## Sc4Ga3Si5 (Cm)
PET-OMAD-S (machine-learned potential) results
vt (polycrystal): 3.331 km s⁻¹
Debye temperature from elastic wave velocities: 430.4 K

## Hf5Au (P4/mmm)
GGA-PBEsol results
remark: without LO-TO splitting
highest-frequency Γ mode without LO–TO splitting: 146 cm⁻¹